According to DFT (r2SCAN), a (100)-oriented surface of Sc₂SiTe (space group No. 141) has a surface energy of 0.6 J/m2.